Calculated properties

vdW-DF gives cubic TaAgCu₄ (space group F4̄3m, no. 216) a ν_VRH of 0.289, a longitudinal wave velocity of the polycrystalline aggregate of 4.674 km/s, a transverse elastic wave velocity in the polycrystal of 2.547 km/s and a θD from elastic constants of 349.4 K.
DFT (r2SCAN) gives hexagonal HfB₂ (ε_[112̄0] = -1.5%, uniaxial) a cell length a of 3.126 Å, a length of lattice vector c of 3.494 Å, a mass density of 11.33 g/cm^3, an average distance from each atom to its closest neighbor of 2.027 Å, a shortest B nearest-neighbour distance of 1.790 Å and a longest B bond length in the first coordination shell of 1.813 Å. Experimentally, unstrained HfB2 (hexagonal, P6/mmm) has a = 3.141 Å and a density of 11.2 g/cm³ (theoretical density).
r2SCAN+D4 predicts that CaZn2La (space group Fm-3m) (remark: doubtful) has an average Fermi velocity of 4.692 10⁵ m/s.
DFT (r2SCAN) predicts that cubic TiTaWGa (space group F4̄3m, no. 216) has a mass density of 12.39 g/cm^3, an average distance from each atom to its closest neighbor of 2.759 Å, a cell length a of 6.372 Å and a mean Ga-site bond distance (CN = 8) of 2.759 Å.
DFT (r2SCAN) predicts that hexagonal RbScO₂ (space group P6₃/mmc, no. 194) has a calculated band gap Eg of 4.00 eV.
rMS-RPBEl predicts that rhombohedral Al₃B₂P₃As₂ (space group R3m, no. 160) has a calculated band gap Eg of 0.77 eV.
r2SCAN+SOC gives tetragonal BaPt₂As (space group I4̄2d, no. 122) (ε_[110] = -2%, uniaxial) an average volume per atom of 27.4 A^3/atom.
PET-OMat-S (machine-learned potential) gives HfSc5Ru4Ga2 (space group I4/mmm) a formation energy per atom of -0.67 eV/atom.
DFT-PBEsol gives TiTa2W (space group P4/mmm) (on the lattice of TiTa2Cr) a density of states within about 0.2 eV of the Fermi energy of 1.296 states/eV per atom and an average Fermi velocity of 4.322 10⁵ m/s.
r2SCAN+rVV10 gives cubic ZrRuNiMg (space group F4̄3m, no. 216) a formation energy per atom of -0.34 eV/atom.
DFT (r2SCAN) gives Pb2BiNbO6 (space group P4/mmm) an average volume per atom of 15.2 A^3/atom.
vdW-DF2 predicts that Fr4ClBr3 (space group Pm-3m) has a bulk modulus of 13 GPa.
WC gives tetragonal K₂CdSiTe₄ (space group I4̄2m, no. 121) an average volume per atom of 31.8 A^3/atom.
hybrid DFT (HSE06) predicts that orthorhombic TaWNi (space group Ima2, no. 46) has a calculated band gap Eg of 0.00 eV.
hybrid DFT (HSE06) gives tetragonal HfZrO₄ (space group P4̄m2, no. 115) (under +1.5% shear between [001] and [110]) a calculated band gap Eg of 5.97 eV.
GAM predicts that rhombohedral K₄BeAs₂ (space group R3̄m, no. 166) (remark: doubtful) has a ⟨ε∞⟩ of 4.620 and a long-wavelength refractive index n∞ averaged over polarisation directions of 2.149.